formula  symmetry  functional  colour parameter L*  a* value  b*  chroma in the CIE L*a*b* colour space
Au2Ga  Cmc21, #36  r2SCAN meta-GGA  90  -1  2  2